Calculated properties

| formula | functional | remark | E_seg relative to the same defect in bulk NiAl (negative = bound) [eV] |
|---|---|---|---|
| diffusion of the pair of substitutional Ru and a vacancy on Ni sites along the Σ5 (310)[001] symmetric tilt grain boundary in CsCl-type NiAl | RPBE | not checked against measurements | -0.30 |